DFT results

compound; symmetry; functional; result
Mg3SiS4Br2; Pnma; hybrid DFT (HSE06); computed band gap 4.65 eV
NiOsO3(OH); P21, no. 4; r2SCAN+U; "largest atomic moment 1.66 μB; magnetisation 0.00 T"
(N2S3)(AsF6)2; P1; r2SCAN+D4; computed band gap 2.72 eV
NaSb3O8; P2, no. 3; DFT (LDA); volume 11.4 Å³/atom